Computed values

According to r²SCAN, a sheet of 1T-tin diselenide (2 layers) has a CBM depth below vacuum of 5.3 eV. Experimentally, SnSe2 (P-3m1) has an electron affinity of 5.18 eV (n-type).